Simulation summary

crystal	space group	case	functional	remark	result
vacant O site in amorphous In–Ga oxide (In:Ga = 1:2)	-	180-atom supercell, sample 7, EF at the CBM, referenced to ½O2	r2SCAN	a learned potential made the glass; not checked against measurements	sum of the lowest formation energy and the long-range migration barrier, charge +2 3.85 eV
wurtzite GaN with Mg on 12.5% of the cation sites and Ge on 12.5% of the cation sites	-	stress-free, one quasi-random Ga36Mg6Ge6N48 cell, single domain	LDA	not checked against measurements	C11 337 GPa; C12 130 GPa; C13 98 GPa; C33 362 GPa; C44 89 GPa
Si(100)-(2×1):H with H–Si–Si–H dimers	-	Hf atom (in C3H9HfO3; bonded to 3 O, and to Si of the surface) of the adsorbed product of the step Si-H* + Hf(OMe)4 → Si-Hf(OMe)3* + MeOH, coverage 0.85 × 10¹⁴ cm⁻²	HSE06 ΔSCF on r2SCAN+rVV10 geometries	its lab check passed, but had no case like this; its calibration, in a metal, may not carry over; the product may have lower forms; less sure, as electrons probably drifted into a level that the hole pulls down; less sure for a transition metal in a compound	Hf 4f7/2 BE (vs. E_vac of the adsorbate-free surface, one-point calibration to experiment) 20.81 eV
amorphous SiO2 with a surface OH density of 4.1 nm⁻²	-	reaction O-H* + SiH(NMe2)3 → O-Si(NMe2)3* + H2 (first ligand exchange), 1.45 nm² supercell	r2SCAN+rVV10	not checked against measurements; includes a rearrangement after desorption; one patch of a glass that a learned potential made	volatile by-product desorption energy -0.13 eV
a-InGaZnO4 at a low density of 4.75 g/cm³	-	In atom (bonded to 4 O and 1 H; to 5 O without the defect; 2.07 Å from the defect) at an O vacancy holding two H (charge +2; as one H on metal and a hydroxyl; the missing O was bonded to 1 In, 1 Ga and 1 Zn; nearest metals Ga at 1.8 Å, In at 2.1 Å, Zn at 2.6 Å, Ga at 3.1 Å and Zn at 3.8 Å)	LAK on r2SCAN geometries	such values missed their lab check, which had only other elements; a learned potential made the glass	quadrupole coupling constant C_Q of ¹¹⁵In 175 MHz
the gas-phase reaction Ni(Me-amd)2 + H2O → Ni(OH)(Me-amd) + HMe-amd	-	Me-amd: N,N'-dimethylacetamidinato	PBE0-D3(BJ)	not checked against measurements	298 K reaction enthalpy 62.4 kJ mol⁻¹; reaction entropy at 298 K and 1 bar 63 J/(mol K)
orthorhombic Sb2Se3	Pnma	Ge on Sb's site, on the 4c site with 6 Se neighbours at a mean 2.95 Å	r2SCAN+rVV10 with HSE06 band edges	this method missed its lab check	(+3/-1) charge transition level above the VBM 0.43 eV; (+3/-1) charge transition level below the CBM 0.99 eV
*SiF3I → *SiF2I + *F on Mo3Si(110) (Si-terminated)	-	-	RPBE//rev-vdW-DF2	DFT didn't follow the whole path	transition-state energy relative to the gas-phase reactant 1.15 eV